Calculated properties

| Formula | Symmetry | System | Theory | Remark | Result |
|---|---|---|---|---|---|
| K2VBr6 | C2/m | (001) surface, 17.8 Å film | HSE06 hybrid DFT | - | magnetic moment 0.11 μB/atom |
| NbNi<sub>12</sub>TaV<sub>2</sub> | Fmm2, No. 42 | - | r2SCAN meta-GGA | - | calculated E<sub>gap</sub> 0.00 eV |
| TlCoF6 | R-3 | Sc substituting for Co, 1 in 4 | DFT (PBEsol) | - | substitutional energy -8.90 eV |
| Al<sub>3</sub>IrRh<sub>2</sub> | P4/mmm, No. 123 | neutral Ir vacancy defect, 24-atom supercell, elemental reference states | HSE06 hybrid DFT | doubtful: it includes the strain energy of another functional's geometry | formation enthalpy 2.46 eV |